Calculated properties

crystal, case, method, magnetic moment within the SiCl's atomic spheres (at 10.32 fs) [μB], magnetic moment within the SiCl's atomic spheres (at 23.74 fs) [μB], magnetic moment within the SiCl's atomic spheres (at 36.57 fs) [μB], magnetic moment within the SiCl's atomic spheres (at 54.17 fs) [μB], magnetic moment within the SiCl's atomic spheres (at 73.97 fs) [μB], magnetic moment within the SiCl's atomic spheres (at 98.17 fs) [μB]
Si0.5Ge0.5(100)-2×1:H (one per dimer atom) after H→Cl exchange at 1.6 per nm², "recoil ejection of SiCl from the surface, 8.05 eV center-of-mass recoil of SiCl along the outward normal, with its Si atom 1.94 Å below the highest atom and 3 Si-Ge bonds to the substrate, cell area 1.22 nm², T = 0 K, one trajectory", r²SCAN molecular dynamics, 0.00, 0.00, 0.00, 0.10, 0.00, 0.00